Within r²SCAN, silver sulfide bromide (Ag₃SBr) (Fmm2, orthorhombic) is found to have a volume of 22.4 A^3/atom. Within revPBE, a two-dimensional crystal of Fe₂PSbSe₆ (+6% biaxial strain in its plane) is found to have a magnetic moment per atom of 0.19 μB/atom. Within rev-vdW-DF2, Al₂GeO₆Zn (P6̄m2, hexagonal) is found to have a density of states within about 0.2 eV of the Fermi energy of 0.081 states/eV per atom. Within PBEsol, In2GaPAs2 (Cm) (-2% biaxial strain in the (001) plane) is found to have a calculated band gap of 0.16 eV.